At the PBEsol level, the (110) surface of TiTaNiAu in P4mm (6.7 Å film) shows an electronic DOS in a window of about ±0.2 eV centered on the Fermi energy of 0.902 states/eV per atom.
At the PBEsol level, orthorhombic Zn$_5$Pd$_6$Y (010) in Cmmm (t$_{film}$ = 18.5 Å) shows an electronic DOS in a window of about ±0.2 eV centered on the Fermi energy of 0.417 states/eV per atom.